DFT results

amorphous Al2O3 with one added Ag atom (charge state -1, E_F at midgap, averaged over the lowest-energy site of each cell) was studied in PBEsol on r²SCAN geometries (remark: not checked against measurements; a learned potential made the glass; the glass settled further in some cells), where its solution energy with respect to elemental bulk Ag equals 3.41 eV and its dissolution energy with respect to a free Ag atom equals 0.32 eV. Fe on Ti's site in Ti2AlC in P63/mmc was studied in optB86b-vdW on r²SCAN geometries (remark: not checked against measurements), where its heat of solution of iron (references: bulk Fe and bulk Ti) equals 1.88 eV. A Na dopant on an Os site (Na_Os) in AlOs in Pm-3m (chemical potentials bounded by the elemental phases or spontaneous vacancy formation, competing compounds not considered) was studied in PBEsol on r²SCAN geometries (remark: not checked against measurements), where its solution energy of Na under Os-rich conditions, relative to bulk Na equals 2.28 eV and its solution energy of Na under Al-rich conditions, relative to bulk Na equals 1.58 eV. Within RPBE on r²SCAN geometries, a Mg dopant on a Ti site (Mg_Ti) in AlN2Ti in I41/amd (ordered phase of the alloy) (remark: not checked against measurements) is found to have a heat of solution of magnesium (references: bulk Mg and bulk Ti) of 0.93 eV. A Pd dopant on an O site (Pd_O) in iridium oxide (IrO2) in P42/mnm (chemical potentials bounded by the elemental phases or spontaneous vacancy formation, competing compounds not considered) was studied in RPBE on r²SCAN geometries (remark: not checked against measurements), where its solution energy of Pd under Ir-rich conditions, relative to bulk Pd equals 4.60 eV and its solution energy of Pd under O-rich conditions, relative to bulk Pd equals 5.51 eV. Within DFT-r2SCAN, Ti on a lattice site (Ti_Hf) in hafnium (Hf) in P63/mmc (remark: not checked against measurements) is found to have a Ti defect formation energy (reference: elemental bulk Ti) of 0.15 eV. One Ne atom in non-crystalline GeSe2 (most stable location in one simulation box, center-to-nearest-atom distance in undisturbed glass: 3.64 Å, shortest contact: Ne···Se 3.65 Å) was studied in PBE0-D3(BJ) on r²SCAN+rVV10 geometries (remark: not checked against measurements; a learned potential made the glass), where its insertion energy (from the gas phase, negative when bound) equals -0.08 eV. Sn on Al's site in PtAl2 in Fm-3m was studied in optB86b-vdW on r²SCAN geometries (remark: not checked against measurements), where its heat of solution of tin (references: bulk Sn and bulk Al) equals 0.85 eV. Within PBEsol on r²SCAN geometries, amorphous Ru50Ti50 with one added Si atom (optimized from starting points in the largest free-volume pockets, avg. over sites) (remark: not checked against measurements; a learned potential made the glass; the glass settled further at some sites) is found to have a solution energy with respect to elemental bulk Si of -1.31 eV. Within DFT-r2SCAN, Y on Ti's site in TiC in Fm-3m (remark: not checked against measurements) is found to have a heat of solution of yttrium (references: bulk Y and bulk Ti) of 3.46 eV. amorphous Ge2As3Se5 with one added Mo atom (net charge 0, mean of per-cell minimum-energy sites) was studied in DFT-r2SCAN (remark: not checked against measurements; a learned potential made the glass; the guest binds to a flaw of the glass in some cells), where its solution energy with respect to elemental bulk Mo equals 0.17 eV and its dissolution energy with respect to a free Mo atom equals -5.45 eV. Cd at an interstitial site (Cd_i) in N3Nb4 in I4/mmm was studied in RPBE on r²SCAN geometries (remark: not checked against measurements), where its Cd defect formation energy (reference: elemental bulk Cd) equals 7.01 eV. Si at an interstitial site (Si_i) in N3Ta4 in I4/mmm (rock-salt (B1) derivative with ordered vacancies) was studied in RPBE on r²SCAN geometries (remark: not checked against measurements), where its Si defect formation energy (reference: elemental bulk Si) equals 3.63 eV. Within DFT-r2SCAN, an In dopant on an Al site (In_Al) in niobium trialuminide (NbAl3) in I4/mmm (lowest-energy inequivalent site, rich limits bounded by the elemental phases or spontaneous vacancy formation, competing compounds not considered) (remark: not checked against measurements) is found to have a solution energy of In under Nb-rich conditions, relative to bulk In of 0.31 eV and a solution energy of In under Al-rich conditions, relative to bulk In of 0.95 eV. amorphous HfO2 with one added Fe atom (charge state +3, E_F at midgap, averaged over the lowest-energy site of each cell) was studied in r²SCAN+rVV10 on r²SCAN geometries (remark: not checked against measurements; a learned potential made the glass; the glass settled further in some cells), where its solution energy with respect to elemental bulk Fe equals 0.91 eV and its dissolution energy with respect to a free Fe atom equals -3.98 eV. Within HSE06 on r²SCAN geometries, amorphous Sc2O3 with one added Mo atom (charge state +6, E_F at midgap, averaged over the lowest-energy site of each cell) (remark: not checked against measurements; a learned potential made the glass) is found to have a dissolution energy with respect to a free Mo atom of -4.86 eV. A Cr dopant on a W site (Cr_W) in ditungsten carbide (W2C) in P-31m (chemical potentials bounded by the elemental phases or spontaneous vacancy formation, competing compounds not considered) was studied in DFT-r2SCAN (remark: not checked against measurements), where its solution energy of Cr under W-rich conditions, relative to bulk Cr equals -0.06 eV and its solution energy of Cr under C-rich conditions, relative to bulk Cr equals -0.10 eV. Within DFT-r2SCAN, Pd_i in a-SiN:H ([H] = 20 at.%) (charge state -1, E_F at midgap, averaged over the lowest-energy site of each cell) (remark: not checked against measurements; the glass is a bond-switching model; the guest binds to a flaw of the glass in some cells) is found to have a solution energy with respect to elemental bulk Pd of 1.89 eV and a dissolution energy with respect to a free Pd atom of -2.20 eV. Li at an interstitial site (Li_i) in tantalum diboride (TaB2) in P6/mmm was studied in RPBE on r²SCAN geometries (remark: not checked against measurements; it pushes an atom of B off its site), where its Li defect formation energy (reference: elemental bulk Li) equals 5.70 eV. Within optB86b-vdW on r²SCAN geometries, Pt on Ta's site in TaN in P-6m2 (rich limits set by the pure elements or spontaneous vacancies, ignoring other compounds) (remark: not checked against measurements) is found to have a solution energy of Pt under Ta-rich conditions, relative to bulk Pt of 4.66 eV and a solution energy of Pt under N-rich conditions, relative to bulk Pt of 1.99 eV. Within DFT-r2SCAN, a Nb dopant on a vanadium site (Nb_V) in vanadium aluminum carbide (V2AlC) in P63/mmc (remark: not checked against measurements) is found to have a heat of solution of niobium (references: bulk Nb and bulk V) of 0.34 eV. A Rh dopant on a Si site (Rh_Si) in nickel monosilicide (NiSi) in Pnma (chemical potentials bounded by the elemental phases or spontaneous vacancy formation, competing compounds not considered) was studied in RPBE on r²SCAN geometries (remark: not checked against measurements; may not be converged with the cell's size), where its solution energy of Rh under Ni-rich conditions, relative to bulk Rh equals 0.54 eV and its solution energy of Rh under Si-rich conditions, relative to bulk Rh equals 1.46 eV. Within RPBE on r²SCAN geometries, a Ta dopant on an Au site (Ta_Au) in purple plague (AuAl2) in Fm-3m (chemical potentials bounded by the elemental phases or spontaneous vacancy formation, competing compounds not considered) (remark: not checked against measurements) is found to have a solution energy of Ta under Au-rich conditions, relative to bulk Ta of 3.87 eV and a solution energy of Ta under Al-rich conditions, relative to bulk Ta of 2.61 eV. A Ca dopant on an Al site (Ca_Al) in AlSc in Pm-3m was studied in PBEsol on r²SCAN geometries (remark: not checked against measurements), where its heat of solution of calcium (references: bulk Ca and bulk Al) equals 2.15 eV.